TiAuZn₄ [#191] / r²SCAN / interband part of Im ε(ω) at a photon energy of 3 eV: 16 / interband part of Im ε(ω) at a photon energy of 5 eV: 10
SrPd₂SnSb [#129] / r²SCAN / interband part of Im ε(ω) at a photon energy of 0.5 eV: 48 / interband part of Im ε(ω) at a photon energy of 0.75 eV: 32 / interband part of Im ε(ω) at a photon energy of 1 eV: 23 / interband part of Im ε(ω) at a photon energy of 1.25 eV: 18 / interband part of Im ε(ω) at a photon energy of 1.5 eV: 17 / interband part of Im ε(ω) at a photon energy of 2 eV: 8.1
KTiS₂ [#160] / r²SCAN / interband part of Im ε(ω) at a photon energy of 3 eV: 3.1 / interband part of Im ε(ω) at a photon energy of 5 eV: 7.6
RuCuAl2 [P4/mmm] / r²SCAN / interband part of Im ε(ω) at a photon energy of 3 eV: 7.6 / interband part of Im ε(ω) at a photon energy of 5 eV: 6.8
Sr3Mg2Ga4 [C2/m] / r²SCAN / interband part of Im ε(ω) at a photon energy of 3 eV: 10 / interband part of Im ε(ω) at a photon energy of 5 eV: 3.9
PbPd₂O₄ [#88] / r²SCAN / interband part of Im ε(ω) at a photon energy of 0.5 eV: 2.9 / interband part of Im ε(ω) at a photon energy of 0.75 eV: 1.9 / interband part of Im ε(ω) at a photon energy of 1 eV: 3.6 / interband part of Im ε(ω) at a photon energy of 1.25 eV: 4.1 / interband part of Im ε(ω) at a photon energy of 1.5 eV: 11 / interband part of Im ε(ω) at a photon energy of 2 eV: 13
Ni₄Ga₃Al [#123] / r²SCAN / interband part of Im ε(ω) at a photon energy of 3 eV: 8.3 / interband part of Im ε(ω) at a photon energy of 5 eV: 7.3
SrPd2Bi [R-3m] / r2SCAN+rVV10 / interband part of Im ε(ω) at a photon energy of 0.5 eV: 19 / interband part of Im ε(ω) at a photon energy of 0.75 eV: 10 / interband part of Im ε(ω) at a photon energy of 1 eV: 21 / interband part of Im ε(ω) at a photon energy of 1.25 eV: 19 / interband part of Im ε(ω) at a photon energy of 1.5 eV: 16 / interband part of Im ε(ω) at a photon energy of 2 eV: 11
Zr₄O [#221] / r²SCAN / interband part of Im ε(ω) at a photon energy of 0.5 eV: 38 / interband part of Im ε(ω) at a photon energy of 0.75 eV: 48 / interband part of Im ε(ω) at a photon energy of 1 eV: 35 / interband part of Im ε(ω) at a photon energy of 1.25 eV: 31 / interband part of Im ε(ω) at a photon energy of 1.5 eV: 30 / interband part of Im ε(ω) at a photon energy of 2 eV: 29
In₈SbAs₇ [#216] / r2SCAN+rVV10 / interband part of Im ε(ω) at a photon energy of 3 eV: 9.2 / interband part of Im ε(ω) at a photon energy of 5 eV: 9.6
YTiP₂ [#166] / r²SCAN / interband part of Im ε(ω) at a photon energy of 0.5 eV: 35 / interband part of Im ε(ω) at a photon energy of 0.75 eV: 14 / interband part of Im ε(ω) at a photon energy of 1 eV: 12 / interband part of Im ε(ω) at a photon energy of 1.25 eV: 11 / interband part of Im ε(ω) at a photon energy of 1.5 eV: 11 / interband part of Im ε(ω) at a photon energy of 2 eV: 12
IrPd₃B₂ [#12] / r²SCAN / interband part of Im ε(ω) at a photon energy of 0.5 eV: 59 / interband part of Im ε(ω) at a photon energy of 0.75 eV: 40 / interband part of Im ε(ω) at a photon energy of 1 eV: 38 / interband part of Im ε(ω) at a photon energy of 1.25 eV: 31 / interband part of Im ε(ω) at a photon energy of 1.5 eV: 22 / interband part of Im ε(ω) at a photon energy of 2 eV: 18